DFT results

ωB97M-V with measured sublimation enthalpies run on reaction MoF5(g) + 5/8 Si2Cl6(g) + 15/8 H2(g) → Mo(s) + 5/4 SiF4(g) + 15/4 HCl(g) (remark: this method missed its lab check) finished: reaction enthalpy at 298 K = -4.42 eV